First-principles data

HSE06 hybrid DFT predicts that FeMgTeO6 [P312] has a sizes of the largest moments within atomic spheres (Fe) of 3.34 μB and a sizes of the largest moments within atomic spheres (O) of 0.13 μB.

r2SCAN meta-GGA predicts that CoMn2Si [Pmmm] has a permittivity at 633 nm (ε1) of 9.6 and a permittivity at 633 nm (ε2) of 18.

r2SCAN meta-GGA predicts that TaCoCuGa [F-43m] has a sizes of spin moments (with spin-orbit coupling, Co) of 0.68 μB.

r2SCAN meta-GGA predicts that AlCoTa4 [P4/mcc] has a plasma frequency of 2.64 eV, a rms Fermi velocity of 2.18 ×10⁵ m/s, a resistivity times mean free path of 17.2 ×10⁻¹⁶ Ω m², a lowest plasma frequency of 2.54 eV, a highest plasma frequency of 2.83 eV and a resistivity times mean free path along best axis of 15.5 ×10⁻¹⁶ Ω m².